[revPBE] face-centered cubic Ir, Cu on a lattice site, 1 in every 27 substituted (remark: doubtful: it includes the strain energy of another functional's geometry): substitution energy = 0.79 eV
[PBEsol] HfTa4NbC6 (P2/m), B substituting for C (site 1 of 4), 1 in 12: substitution energy = 0.04 eV
[WC] MgZn2O3 (P3m1, no. 156), Li incorporated on the Mg sublattice (site 1 of 2), 1 in every 6 substituted (remark: doubtful: it includes the strain energy of another functional's geometry): substitution energy = 3.43 eV
[PET-OMAD-S (machine-learned potential)] TaW3S8 (Pmm2, no. 25), Nb incorporated on the W sublattice (site 3 of 3), 1 in every 6 substituted (remark: doubtful: it includes the strain energy of another functional's geometry): substitution energy = -0.91 eV
[PBEsol] In5PAs4 (Cm, no. 8), Te incorporated on the As sublattice (site 1 of 4), 1 in every 12 substituted (remark: doubtful): substitution energy = 0.26 eV
[SevenNet-l3i5 (machine-learned potential)] BaSrTi2O6 (I4mm, no. 107), P incorporated on the O sublattice (6-fold site), 1 in every 24 substituted: substitution energy = 6.50 eV
[revPBE] MgSiO3 (C2/m, no. 12), N incorporated on the O sublattice (site 2 of 3), 1 in every 18 substituted (remark: doubtful: it includes the strain energy of another functional's geometry): substitution energy = 5.21 eV
[PBE] GeSiO4 (Cmmm, no. 65), F incorporated on the O sublattice (next to 2 Ge and 1 Si), 1 in every 16 substituted: substitution energy = 1.93 eV
[r²SCAN] InGaO3 (R3c, no. 161), Si incorporated on the Ga sublattice, 1 in every 8 substituted: substitution energy = -0.48 eV
[r²SCAN+D3(BJ)] WMoSe2Te2 (P3m1), Nb substituting for W, 1 in 4: substitution energy = -1.26 eV
[PBEsol] Rh3Pb2S2 (R-3m, no. 166), P incorporated on the S sublattice, 1 in every 8 substituted: substitution energy = 0.46 eV
[rVV10] PdSeS (P21/c, no. 14), As incorporated on the S sublattice, 1 in every 8 substituted: substitution energy = 0.04 eV